{"formula": "Al5As2P3", "sg": "#160", "case": "-1% uniaxial strain along [0001]", "xc": "HSEsol", "theoretical VBM–CBM gap [eV]": 1.91}
{"formula": "MgZnGe2O6", "sg": "R3", "xc": "DFT-HSE06", "theoretical VBM–CBM gap [eV]": 5.16}
{"formula": "AlIn2N3", "sg": "#156", "xc": "HSE06@PBE", "theoretical VBM–CBM gap [eV]": 1.32}
{"formula": "Cu2GaInO4", "sg": "#164", "xc": "DFT-HSE06", "theoretical VBM–CBM gap [eV]": 1.87}
{"formula": "zinc-blende gallium(III) nitride", "xc": "DFT-HSE06", "theoretical VBM–CBM gap [eV]": 3.23, "lab value": "band gap 3.3 eV (zincblende, 0 K, direct)"}
{"formula": "As4Ga6PSb", "sg": "#146", "xc": "DFT-HSE06", "theoretical VBM–CBM gap [eV]": 0.98}
{"formula": "As2CaCoPd", "sg": "#115", "xc": "optB88-vdW", "theoretical VBM–CBM gap [eV]": 0.00}
{"formula": "CCu2N2", "sg": "#139", "case": "-1.5% biaxial strain in the (100) plane", "xc": "GW (G₀W₀@PBE)", "theoretical VBM–CBM gap [eV]": 0.98}
{"formula": "GaB3N2P2", "sg": "P-6m2", "case": "on the lattice of AlB3N2P2", "xc": "HSE03", "theoretical VBM–CBM gap [eV]": 0.94}
{"formula": "FeB-type TiSi", "sg": "Pnma", "case": "+0.8% uniaxial strain along [001]", "xc": "DFT-PBEsol", "theoretical VBM–CBM gap [eV]": 0.00, "lab value": "unstrained TiSi (Pnma): band gap 0 eV (metallic, no gap)"}
{"formula": "2H-silver nickelate", "sg": "#194", "case": "on the lattice of AuNiO2", "xc": "DFT-r2SCAN", "theoretical VBM–CBM gap [eV]": 0.00}
{"formula": "Au2GeS3", "sg": "#44", "xc": "DFT-PBEsol", "remark": "doubtful", "theoretical VBM–CBM gap [eV]": 0.00}
{"formula": "AsBaCaO6Y", "sg": "#216", "xc": "HSE06@PBE", "theoretical VBM–CBM gap [eV]": 5.17}
{"formula": "B2 cesium chloride", "case": "+1.5% biaxial strain in the (001) plane, other dimensions held", "xc": "DFT-HSE06", "theoretical VBM–CBM gap [eV]": 6.50, "lab value": "unstrained CsCl (Pm-3m): band gap 8.3 eV"}
{"formula": "AgAu2Sn", "sg": "#187", "case": "+1.6% biaxial strain in the (0001) plane, other dimensions held", "xc": "DFT-r2SCAN", "theoretical VBM–CBM gap [eV]": 0.00}
{"formula": "Sb2SiZn", "sg": "#156", "case": "+3.6% uniaxial strain along [0001], other dimensions held", "xc": "DFT (LDA)", "theoretical VBM–CBM gap [eV]": 0.00}
{"formula": "TiMoN2", "sg": "P-6m2", "case": "at 4 GPa", "xc": "DFT-r2SCAN", "theoretical VBM–CBM gap [eV]": 0.00}
{"formula": "CoNiO3", "sg": "#148", "xc": "DFT-PBE", "theoretical VBM–CBM gap [eV]": 0.00}
{"formula": "Ge3SiO8", "sg": "P2/m", "case": "+1.6% uniaxial strain along [001], other dimensions held", "xc": "HSE06@PBE", "theoretical VBM–CBM gap [eV]": 3.51}
{"formula": "Au2Ga", "sg": "#139", "xc": "PBEsol+D3(BJ)", "theoretical VBM–CBM gap [eV]": 0.00}
{"formula": "S8SiSn3", "sg": "#164", "case": "on the lattice of Sn3SiSe8", "xc": "DFT-HSE06", "theoretical VBM–CBM gap [eV]": 1.40}
{"formula": "Al2SSe", "case": "two-dimensional (2D) nanosheet", "xc": "DFT-HSE06", "theoretical VBM–CBM gap [eV]": 2.83}
{"formula": "holmium phosphide", "sg": "#225", "xc": "DFT-PBE", "remark": "not the ground state", "theoretical VBM–CBM gap [eV]": 0.00}
{"formula": "CdPb3Te4", "sg": "#74", "case": "-2.4% biaxial strain in the (100) plane", "xc": "B3LYP", "theoretical VBM–CBM gap [eV]": 0.81}